Calculated properties

orthorhombic Ag$_{4}$AuSnBiSb [I2$_{1}$2$_{1}$2$_{1}$, #24] by r2SCAN => mean interatomic distance between bismuth and its 12 nearest neighbouring atoms 3.123 Å
monoclinic Tl$_{6}$Cd$_{2}$BiSb [Pm, #6] by PBEsol => mean interatomic distance between bismuth and its 12 nearest neighbouring atoms 3.442 Å, mean interatomic distance between antimony and its 12 nearest neighbouring atoms 3.431 Å